Calculated properties

According to r2SCAN meta-GGA, cubic Mg3MnNi2 (space group Fd-3m) has an ωp of 3.86 eV, an RMS Fermi velocity of 3.87 ×10⁵ m/s, an electrical resistivity times electron MFP of 16.3 ×10⁻¹⁶ Ω m² and a charge-current spin polarization Pj of 73 %.

At the r2SCAN meta-GGA level, tetragonal SrRhAgGe (space group P4/nmm) shows an ωp of 4.11 eV, an RMS Fermi velocity of 5.70 ×10⁵ m/s, an electrical resistivity times electron MFP of 18.7 ×10⁻¹⁶ Ω m², a smallest intraband plasma frequency of 3.09 eV, a maximum plasma energy ħω_p of 4.53 eV and a best-axis ρλ of 16.4 ×10⁻¹⁶ Ω m².

At the r2SCAN meta-GGA level, rhombohedral CaMg2Pd4Sn (space group R-3m) shows an ωp of 5.56 eV, an RMS Fermi velocity of 8.13 ×10⁵ m/s, an electrical resistivity times electron MFP of 13.3 ×10⁻¹⁶ Ω m², a smallest intraband plasma frequency of 4.74 eV, a maximum plasma energy ħω_p of 5.93 eV and a best-axis ρλ of 11.9 ×10⁻¹⁶ Ω m².

According to r2SCAN+rVV10, Ti2AsTe6 (space group C2/m) has an ωp of 2.08 eV, an RMS Fermi velocity of 3.58 ×10⁵ m/s, an electrical resistivity times electron MFP of 45.1 ×10⁻¹⁶ Ω m², a smallest intraband plasma frequency of 1.26 eV, a maximum plasma energy ħω_p of 2.94 eV and a best-axis ρλ of 25.2 ×10⁻¹⁶ Ω m².